Calculated properties

| crystal | space group | functional | states at the Fermi level [per eV per atom] |
|---|---|---|---|
| SnGa3Ba2 | Fmmm | r2SCAN | 0.29 |
| CaMg4In5 | P4/mmm | r2SCAN | 0.35 |
| AlBa3 | Pnma | r2SCAN | 0.38 |
| Al2AuIr2NiTi2 | P-4m2 | r2SCAN | 0.31 |
| Sn3Pd4MgBa2 | P-4m2 | r2SCAN | 0.60 |
| BaSbSe3 | P2_1/c | r2SCAN+rVV10 | 0.055 |
| Al8Mn4Pr | I4/mmm | r2SCAN | 0.33 |
| SnCo3N | Fd-3m | r2SCAN | 0.38 |
| Sc6C3P | P21/m | r2SCAN | 0.40 |
| Cr8Mn3CuS16 | R3m | r2SCAN | 0.24 |
| NiNbSe3 | P2_1/m | r2SCAN+rVV10 | 0.43 |
| V2Ni5Pt2 | P-1 | r2SCAN | 0.89 |